| formula | symmetry | theory | average volume per atom [Å³ per atom] |
|---|---|---|---|
| tetragonal Ga1 Ge1 Pt2 Y1 | P4/nmm | r2SCAN | 18 |
| Hf3Ga3Al4Tl2 | F222 | r2SCAN | 18 |
| Ti3Sn2N5 | C2/m | PET-OMat-S (machine-learned potential) | 13 |
| tetragonal Al3 Co2 Rh1 | P4/mmm | PBEsol | 12 |